Simulation summary

step in which adsorbed CH₂CHCHCH and adsorbed O react to give adsorbed CH₂CHCCH and adsorbed OH on Ru(10-15) by r2SCAN+rVV10//rev-vdW-DF2 (remark: not checked against measurements) => reaction energy (each species adsorbed separately) -0.02 eV
HBr* → Br* + H* on Si-terminated tetragonal MoSi₂(112) by rev-vdW-DF2 (remark: not checked against measurements) => reaction energy (each species adsorbed separately) -1.78 eV
surface reaction MoO₂I_ads → MoO₂_ads + I_ads on single-crystal Mo(321) by r2SCAN+rVV10//rev-vdW-DF2 (remark: this method puts whole depositions too far uphill) => reaction energy (each species adsorbed separately) -0.99 eV
2×1-reconstructed Si(001) with all other surface sites terminated by H, reaction F* + H* → HF(g) (recombinative desorption) at the two atoms of one dimer (Si-F and Ge-H), 2.36 nm² cell by RPBE//r2SCAN+rVV10 (remark: not checked against measurements) => reaction energy (to the separated products) 2.27 eV, reaction energy (to the adsorbed products, before desorption) 2.23 eV, desorption energy of the gaseous product 0.05 eV
W(110) with its terrace covered by 0.9 I per nm², etch step *WI3 + *I → WI4(g) (the W is an adatom, and takes I from the terrace), 1.13 nm² cell by r2SCAN+rVV10 (remark: not checked against measurements; the initial surface has a lower form; the open-shell product is less sure) => reaction energy (to the separated products) 8.01 eV
decomposition of chemisorbed or physisorbed CH₂CH to surface-bound C₂H₂ and H on Al/Sc-terminated Al₃Sc(111) by optB88-vdW//rev-vdW-DF2 (remark: not checked against measurements) => reaction energy (each species adsorbed separately) -0.32 eV
wz-CoO(0001) with 5.7 bridging OH nm⁻², as a model of the native oxide on cobalt, reaction Ru(EtCp)2 → C14H17Ru* + H* (by C-H scission, and then H2O leaves to the gas; Ru(EtCp)2 = bis(ethylcyclopentadienyl)ruthenium) at a full inhibitor layer of acetylacetone (enol) (bound by Hacac + OH* → C5H7O2* + H2O; 2.8 per nm²), less one molecule per cell,, 1.40 nm² cell by rev-vdW-DF2//r2SCAN+rVV10 (remark: not checked against measurements; this method nearly closes the oxide's gap) => reaction energy (from the separated reactants to the adsorbed products) 0.39 eV, reaction energy (from the separated reactants to the separated products) 1.07 eV
amorphous SiO₂ film surface with an areal OH density of 4.1/nm², reaction O-[C3H9Si]* + SiH2(NEt2)2 → O-SiH2(NEt2)* + [C3H9Si]NEt2 (SiH2(NEt2)2 = bis(diethylamino)silane) at a full inhibitor layer of (dimethylamino)trimethylsilane (bound by SiMe3(NMe2) + H* → SiC3H9* + C2H7N; 2.8 per nm²), less one molecule per cell,, 1.45 nm² cell by ωB97M-V//r2SCAN+rVV10 (remark: not checked against measurements; one patch of a glass that a learned potential made; the slab has a lower form) => reaction energy (from the separated reactants to the adsorbed products) 0.02 eV, reaction energy (from the separated reactants to the separated products) 0.08 eV
BPSG dielectric containing three boron and two phosphorus atoms per 14 silicon atoms (represented by Si₂₈B₆P₄O₇₅), reaction B-O + H2 → B-H + H-O of one molecule with one B-O bond, lowest found in a search over such bonds by r2SCAN+rVV10 (remark: this method missed its lab check on reaction energies; the glass is a bond-switching model) => reaction energy (from the free gas and the empty glass, negative if favourable) 0.38 eV
decomposition of chemisorbed or physisorbed CH₃CHC to surface-bound CH₂CHC and H on Ni/Si-terminated NiSi(111) by RPBE//rev-vdW-DF2 (remark: not checked against measurements) => reaction energy (each species adsorbed separately) 0.08 eV
cleavage of hydrogen from surface-bound CH₃CH₂CH₂CH₂, with CH₃CH₂CH₂CH and H both staying adsorbed, on Mo₃Si(110) terminated by silicon by optB88-vdW//rev-vdW-DF2 (remark: not checked against measurements) => reaction energy (each species adsorbed separately) 0.82 eV
bare Cu(111) slab, reaction SiH3(NiPr2) → SiH2(NiPr2)* + H* (SiH3(NiPr2) = (diisopropylamino)silane), 0.88 nm² cell by rev-vdW-DF2//r2SCAN+rVV10 (remark: not checked against measurements) => reaction energy (from the separated reactants to the adsorbed products, with the surface annealed) -1.19 eV